Simulation summary

mBEEF run on lanthanum dititanate, (110) slab, thickness t ≈ 12 Å (ordered-cell indices), S substitution at the outermost O sites finished: theoretical VBM–CBM gap = 3.45 eV